DFT results

TlSrF3 (R3c) by r2SCAN with spin–orbit coupling -> spin splitting of the valence band 1 meV, CB spin splitting 4 meV, spin-splitting parameter α of the conduction band 0.09 eV Å
elemental silicon (Cm) by HSE -> calculated direct gap E_g^dir 1.78 eV, calculated band gap including spin-orbit coupling 1.78 eV [experiment: Si (Fd-3m): smallest direct gap 3.37 eV (0 K, at Gamma point); Si (diamond, Fd-3m): band gap 1.14 eV (298 K)]